Calculated properties

According to HSE06+D3(BJ), triclinic C10H5ClO3 [No. 2] (pressurized to 2 GPa) (remark: doubtful) has a direction-averaged hole mass mh (harmonic mean) of 5.824 mₑ.

At the WC level, Ca6HfS8 [Fm-3m] shows a direction-averaged hole mass mh (harmonic mean) of 0.619 mₑ.